Computed values

Calculations on 4H-SiC (P63mc) with P on 0.781% of the C sites (3.8×10²⁰ cm⁻³) (periodic array of neutral dopants, site beside 4 Si (quasi-cubic), at the undoped r2SCAN lattice, site symmetry 3m, no spin-orbit coupling) with TASK on r²SCAN geometries (remark: the same calculation in HSE06 missed its lab check; another form is close in energy, and other methods may prefer it) yield a computed doping-induced band gap change between the host-like band edges of -0.047 eV.
Calculations on the P6₃mc phase of ZnO with 2.08% of its zinc atoms replaced by zirconium (8.8×10²⁰ cm⁻³) (periodic array of neutral dopants, at the undoped r2SCAN lattice, no spin-orbit coupling) with TASK on r²SCAN geometries (remark: the same calculation in HSE06 missed its lab check) yield a computed doping-induced band gap change between the host-like band edges of -0.079 eV.
With r2SCAN, we obtain for diamond-structure Si (Fd-3m) in which Bi replaces 0.463% of the atoms (N_Bi = 2.3×10²⁰ cm⁻³) (periodic array of neutral dopants, at the undoped r2SCAN lattice, no spin-orbit coupling) (remark: the same calculation in HSE06 missed its lab check) a computed doping-induced band gap change between the host-like band edges of -0.020 eV.
Calculations on 2H-MoSe2 (P63/mmc) with Nb on 3.12% of the Mo sites (5.0×10²⁰ cm⁻³) (bulk layered crystal, periodic array of neutral dopants, at the undoped r2SCAN+rVV10 lattice, no spin-orbit coupling) with r²SCAN on r²SCAN+rVV10 geometries (remark: the same calculation in HSE06 missed its lab check) yield a computed doping-induced band gap change between the host-like band edges of -0.026 eV.